Simulation summary

gas-phase dissociative ionization e⁻ + Pt(CO)2(NCMe) → Pt(CO)(NCMe)⁺ + CO + 2 e⁻, NCMe: acetonitrile; CCSD(T)//ωB97X-D3(BJ) (remark: not checked against measurements); thermochemical threshold energy at 0 K: 8.49 eV
hafnium zirconium oxide (HfZrO4) (space group Pc, No. 7), Mg_Hf-H_i, overall spin moment 1 μB when the defect charge is +2, 0 μB when it is +1, metastable arrangement when it is +1; DFT-HSE06 (remark: the host also self-traps holes; from an extrapolated curve; such barriers missed their lab check, and real ones can be far lower); Marcus capture barrier (hole capture at charge +1): 0.10 eV